Compound; Case; Functional; Volume per cation site [Å^3]; Lattice parameter ratio c/a
GaN:Ca,Nb (8.33 and 4.17 cat%, respectively), layered hexagonal structure with the layers fixed flat; fully relaxed, single Ga₄₂Ca₄Nb₂N₄₈ SQS; r2SCAN+rVV10; 23.07; 1.387